{"formula": "triclinic La8 O32 Si1 Ta6 W1", "sg": "P1", "case": "(0 1 1) surface", "xc": "r2SCAN meta-GGA", "surface energy γ [J/m²]": 1.01}
{"formula": "TiMnCo", "sg": "Cmcm", "case": "(130) surface", "xc": "r2SCAN meta-GGA", "surface energy γ [J/m²]": 2.38}
{"formula": "tetragonal intermetallic Zr15Ag2Hg2Sn", "sg": "P42/m", "case": "(1 2 1) surface", "xc": "r²SCAN+rVV10", "surface energy γ [J/m²]": 2.12}
{"formula": "triclinic Hf4 Li1 Lu1 O39 Zr15", "sg": "P1", "case": "(0 0 1) surface", "xc": "r2SCAN meta-GGA", "surface energy γ [J/m²]": 1.26}
{"formula": "Dy2Hf2O7 pyrochlore", "case": "(1 1 1) surface", "xc": "r2SCAN meta-GGA", "surface energy γ [J/m²]": 1.08}
{"formula": "orthorhombic Cs3CaH5 (cesium calcium hydride)", "sg": "Immm", "case": "(0 1 0) surface", "xc": "r²SCAN+rVV10", "surface energy γ [J/m²]": 0.27}
{"formula": "Co2Ni", "sg": "Immm", "case": "(101) surface", "xc": "r2SCAN meta-GGA", "surface energy γ [J/m²]": 2.22}
{"formula": "Cs16Ag7Bi8GaCl48", "sg": "Fm-3m", "case": "(100) surface", "xc": "r2SCAN meta-GGA", "surface energy γ [J/m²]": 0.21}
{"formula": "hexagonal intermetallic LiPtBi", "sg": "P63/mmc", "case": "(10-10) surface", "xc": "r²SCAN+rVV10", "surface energy γ [J/m²]": 0.81}
{"formula": "hexagonal BeMoN2 (beryllium molybdenum nitride)", "sg": "P63mc", "case": "(0001) surface", "xc": "r2SCAN meta-GGA", "remark": "may be polar", "surface energy γ [J/m²]": 2.70}
{"formula": "rhombohedral Co1 Ni3 P2 Si6", "sg": "R-3m", "case": "(01-11) surface, no spin", "xc": "r2SCAN meta-GGA", "surface energy γ [J/m²]": 1.02}
{"formula": "rhombohedral InSnO2 (indium tin oxide)", "sg": "R-3m", "case": "(01-15) surface", "xc": "RPBE", "surface energy γ [J/m²]": 0.13}
{"formula": "orthorhombic Cu2 Ge1 Si1 Ti2", "sg": "Pmn21", "case": "(0 1 1) surface", "xc": "r2SCAN meta-GGA", "surface energy γ [J/m²]": 1.98}
{"formula": "In4AsP3", "sg": "P-43m", "case": "(210) surface", "xc": "r²SCAN+rVV10", "surface energy γ [J/m²]": 1.03}
{"formula": "MgAgAs-type LuPtSb", "case": "(1 0 0) surface", "xc": "r2SCAN meta-GGA", "surface energy γ [J/m²]": 1.31}
{"formula": "rhombohedral intermetallic Ti6TaRu7", "sg": "R-3", "case": "(02-21) surface", "xc": "r2SCAN meta-GGA", "surface energy γ [J/m²]": 2.95}
{"formula": "Ni8GeSi7", "sg": "P-1", "case": "(-111) surface, no spin", "xc": "r2SCAN meta-GGA", "surface energy γ [J/m²]": 1.72}
{"formula": "tetragonal Ta2Co2GaSb (tantalum cobalt gallium antimonide)", "sg": "P-4m2", "case": "(0 0 1) surface, no spin", "xc": "r²SCAN+rVV10", "remark": "may be polar", "surface energy γ [J/m²]": 2.72}
{"formula": "CaF2-type NiSi2", "case": "(3 3 1) surface, no spin", "xc": "DFT (PBEsol)", "surface energy γ [J/m²]": 1.35}
{"formula": "Cd15SnGe8Si8P32", "sg": "P-4", "case": "(201) surface", "xc": "r2SCAN meta-GGA", "remark": "may be polar", "surface energy γ [J/m²]": 0.79}
{"formula": "monoclinic K5Hf12N18 (potassium hafnium nitride)", "sg": "P2/m", "case": "(0 0 1) surface", "xc": "r2SCAN meta-GGA", "surface energy γ [J/m²]": 0.72}
{"formula": "Cs2AgAsTe4", "sg": "Fddd", "case": "(131) surface", "xc": "r²SCAN+rVV10", "surface energy γ [J/m²]": 0.25}
{"formula": "trigonal Cu3VTe4 (copper vanadium telluride)", "sg": "P3m1", "case": "(10-10) surface", "xc": "r²SCAN+rVV10", "surface energy γ [J/m²]": 0.33}
{"formula": "rhombohedral La7YGa8O24 (lanthanum yttrium gallium oxide)", "sg": "R32", "case": "(21-31) surface", "xc": "r2SCAN meta-GGA", "surface energy γ [J/m²]": 1.28}
{"formula": "Mn6Pd7Ge5", "sg": "Imm2", "case": "(110) surface", "xc": "r2SCAN meta-GGA", "surface energy γ [J/m²]": 1.25}
{"formula": "cubic Cu4 In4 P1 Te7", "sg": "F-43m", "case": "(1 1 0) surface", "xc": "r2SCAN meta-GGA", "surface energy γ [J/m²]": 0.41}
{"formula": "trigonal Br1 H1 Mg1 O1", "sg": "P3m1", "case": "(11-20) surface", "xc": "r2SCAN meta-GGA", "surface energy γ [J/m²]": 0.23}
{"formula": "tetragonal intermetallic CsSc3Os2Sn", "sg": "I4/mmm", "case": "(0 0 1) surface", "xc": "r2SCAN meta-GGA", "surface energy γ [J/m²]": 0.06}
{"formula": "triclinic Y3AgO6 (yttrium silver oxide)", "sg": "P-1", "case": "(1 -1 0) surface", "xc": "r2SCAN meta-GGA", "surface energy γ [J/m²]": 0.92}
{"formula": "Ti2IrO6", "sg": "P42/mnm", "case": "(110) surface", "xc": "DFT (PBEsol)", "surface energy γ [J/m²]": 0.94}
{"formula": "orthorhombic As1 B2 P1", "sg": "Cmmm", "case": "(3 1 0) surface", "xc": "r2SCAN meta-GGA", "surface energy γ [J/m²]": 1.28}
{"formula": "tetragonal Ag1 B1 Be1 Cd1 S4", "sg": "I-4", "case": "(1 1 0) surface", "xc": "r²SCAN+rVV10", "surface energy γ [J/m²]": 0.60}